| compound | functional | remark | result |
|---|---|---|---|
| SnSe$_{2}$/WSi$_{2}$N$_{4}$ bilayer | r2SCAN+rVV10 with HSE06 band edges | unreliable, as it has next to no gap | electron barrier from WSi$_{2}$N$_{4}$ into SnSe$_{2}$ -2.07 eV |
| MoTe$_{2}$/HfS$_{2}$ bilayer | r2SCAN+rVV10 with HSE06 band edges | - | electron barrier from HfS$_{2}$ into MoTe$_{2}$ 1.04 eV |
| PbI2 on WSeTe | r2SCAN+rVV10 with HSE06 band edges | - | electron barrier from WSeTe into PbI$_{2}$ -1.08 eV |
| InOCl on PtTe2 | r2SCAN+rVV10 with HSE06 band edges | - | electron barrier from PtTe$_{2}$ into InOCl -0.421 eV |
| PtO$_{2}$/HfS$_{3}$ bilayer | r2SCAN+rVV10 with HSE06 band edges | - | electron barrier from HfS$_{3}$ into PtO$_{2}$ -0.0862 eV |
| BiITe/SnS$_{2}$ bilayer | r2SCAN+rVV10 with HSE06 band edges | - | electron barrier from SnS$_{2}$ into BiITe 0.227 eV |
| Sb$_{2}$Te$_{2}$Se/Bi$_{2}$Te$_{2}$Se bilayer | r2SCAN+rVV10 with HSE06 band edges | - | electron barrier from Bi$_{2}$Te$_{2}$Se into Sb$_{2}$Te$_{2}$Se 0.546 eV |
| ZrNCl/SnSe bilayer | r2SCAN+rVV10 with HSE06 band edges | unreliable, as it has next to no gap | electron barrier from SnSe into ZrNCl -1.01 eV |
| PbO/Mo$_{0.75}$W$_{0.25}$Se$_{2}$ bilayer | r2SCAN+rVV10 with HSE06 band edges | - | electron barrier from Mo$_{0.75}$W$_{0.25}$Se$_{2}$ into PbO 1.80 eV |
| YOI/SiH bilayer | r2SCAN+rVV10 with HSE06 band edges | - | electron barrier from SiH into YOI 0.245 eV |
| YOBr/GaS bilayer | r2SCAN+rVV10 with HSE06 band edges | - | electron barrier from GaS into YOBr 1.37 eV |
| MoTeS/HfSe$_{2}$ bilayer | r2SCAN+rVV10 with HSE06 band edges | - | electron barrier from HfSe$_{2}$ into MoTeS 0.0163 eV |
| SnS/GeI$_{2}$ bilayer | r2SCAN+rVV10 with HSE06 band edges | - | electron barrier from GeI$_{2}$ into SnS 0.650 eV |